Calculated properties

Calculations on CdMg3O4 in #115 with HSE06 yield an atomic volume of 12.9 Å³/atom.

Calculations on CuAgGaBO4 in I-4 with r²SCAN yield an a-axis lattice constant of 4.769 Å, a c-axis lattice parameter of 7.319 Å, a ρ of 6.305 g cm⁻³ and an average nearest-neighbor distance ⟨d_NN⟩ of 1.723 Å.

Calculations on rutile OsO2 (shear strain of +3.6% between the [110] and [001] directions) with HISS yield a calculated band gap of 0.00 eV.

Calculations on Ta2Si in #164 ((10-10) in-plane biaxial strain of -3%, no out-of-plane cell relaxation) with PBEsol yield a softest optical mode frequency at q = 0 (negative if unstable) of 130.4 cm-1.